Within HISS, the (10-10) face of Sc-Co-Ga compound Sc<sub>2</sub>Co<sub>3</sub>Ga (P6<sub>3</sub>/mmc, no. 194) (d<sub>slab</sub> = 8.6 Å) (remark: doubtful: it includes the strain energy of another functional's geometry) is found to have a surface formation energy of 1.59 J/m².
Within r²SCAN, the (10-10) surface of ScRu3Sn2 (P-3m1) (7.8 Å film) is found to have a surface formation energy of 2.10 J/m².
Within HSE06, the Mn<sub>4</sub>GeS<sub>8</sub>(001) surface (F-43m, no. 216) (d<sub>slab</sub> = 9.3 Å) (remark: doubtful: it includes the strain energy of another functional's geometry) is found to have a surface formation energy of -0.01 J/m².
Within LDA, the (110) face of zirconium rhodium arsenide ZrRhAs (F-43m, no. 216) (d<sub>slab</sub> = 10.7 Å) (remark: doubtful: it includes the strain energy of another functional's geometry) is found to have a surface formation energy of 2.02 J/m².
Within rev-vdW-DF2, the (100) face of calcium zinc aluminum silicide CaZn<sub>2</sub>AlSi (I-4m2, no. 119) (d<sub>slab</sub> = 8.0 Å) (remark: doubtful: it includes the strain energy of another functional's geometry) is found to have a surface formation energy of 0.98 J/m².
The (11-20) surface of SrCoGe2 (R-3m) (6.0 Å film) was studied in vdW-DF-cx (remark: doubtful: it includes the strain energy of another functional's geometry), where its surface formation energy equals 1.20 J/m².
Within PBEsol, the (11-20) face of Ag-Cu compound Ag<sub>6</sub>Cu (R-3m, no. 166) (d<sub>slab</sub> = 5.7 Å) is found to have a surface formation energy of 1.23 J/m².
The (001) face of Hf-Zn compound Hf<sub>2</sub>Zn<sub>3</sub> (Cmcm, no. 63) (d<sub>slab</sub> = 6.3 Å) was studied in PET-OMAD-S (machine-learned potential), where its surface formation energy equals 1.72 J/m².
Within PBEsol, the (11-20) surface of TiNiAl2 (P3m1) (5.6 Å film) is found to have a surface formation energy of 1.57 J/m².
The (100) face of strontium iridium germanide SrIr<sub>2</sub>Ge<sub>2</sub> (I4/mmm, no. 139) (d<sub>slab</sub> = 4.2 Å) was studied in r2SCAN+SOC, where its surface formation energy equals 1.43 J/m².
Within rev-vdW-DF2, the (100) face of Ba-Sc-Au compound BaScAu (P4/nmm, no. 129) (d<sub>slab</sub> = 12.0 Å) (remark: doubtful: it includes the strain energy of another functional's geometry) is found to have a surface formation energy of 0.82 J/m².
The (110) face of Zr-Ti-Zn compound Zr<sub>4</sub>TiZn (P4/mmm, no. 123) (d<sub>slab</sub> = 8.7 Å) was studied in PBEsol, where its surface formation energy equals 1.67 J/m².
Within PET-OMat-S+D3(BJ) (machine-learned potential), the K<sub>2</sub>VCl<sub>3</sub>F(010) surface (Immm, no. 71) (d<sub>slab</sub> = 7.3 Å) (remark: not the ground state) is found to have a surface formation energy of 0.40 J/m².
The (100) face of Zr-Nb compound Zr<sub>2</sub>Nb (P4/nmm, no. 129) (d<sub>slab</sub> = 8.3 Å) was studied in optB88-vdW (remark: doubtful: it includes the strain energy of another functional's geometry), where its surface formation energy equals 1.88 J/m².
The (010) face of mercury zinc sulfide Hg<sub>2</sub>ZnS<sub>3</sub> (Cmc2<sub>1</sub>, no. 36) (d<sub>slab</sub> = 7.0 Å) was studied in r²SCAN, where its surface formation energy equals 0.27 J/m².
Within AM05, the (110) face of magnesium zinc telluride MgZn<sub>2</sub>Te<sub>3</sub> (C222<sub>1</sub>, no. 20) (d<sub>slab</sub> = 11.8 Å) (remark: doubtful: it includes the strain energy of another functional's geometry) is found to have a surface formation energy of 0.40 J/m².
The (11-20) face of Sc-Cu-Ga compound Sc<sub>2</sub>CuGa<sub>3</sub> (P3m1, no. 156) (d<sub>slab</sub> = 8.4 Å) was studied in HSE06 (remark: doubtful: it includes the strain energy of another functional's geometry), where its surface formation energy equals 1.53 J/m².
Within PBEsol, the (110) face of Ti-V-Mo-Co compound TiVMoCo (F-43m, no. 216) (d<sub>slab</sub> = 8.4 Å) is found to have a surface formation energy of 2.78 J/m².
The (100) surface of Zr2Ti4MoN7 (C2/m) (9.6 Å film) was studied in LDA (remark: doubtful: it includes the strain energy of another functional's geometry), where its surface formation energy equals 2.38 J/m².
Within PBEsol, the (010) face of Sr-Zn-Ga compound SrZnGa (Imm2, no. 44) (d<sub>slab</sub> = 11.3 Å) is found to have a surface formation energy of 0.90 J/m².
The (10-10) surface of AlNbC2 (R-3m) (9.0 Å film) was studied in PBEsol, where its surface formation energy equals 3.27 J/m².
The (101) surface of TiNiCu2 (P4/nmm) (8.8 Å film) was studied in PET-OMat-S (machine-learned potential), where its surface formation energy equals 2.16 J/m².
Within HSE06, the (010) face of copper phosphide CuP<sub>4</sub> (P2<sub>1</sub>/c, no. 14) (d<sub>slab</sub> = 9.7 Å) (remark: doubtful: it includes the strain energy of another functional's geometry) is found to have a surface formation energy of 0.58 J/m².
Within TPSS, the ordered In<sub>0.5</sub>Al<sub>0.5</sub>N(100) surface (Pna2<sub>1</sub>, no. 33) (d<sub>slab</sub> = 8.6 Å) (remark: doubtful: it includes the strain energy of another functional's geometry) is found to have a surface formation energy of 1.70 J/m².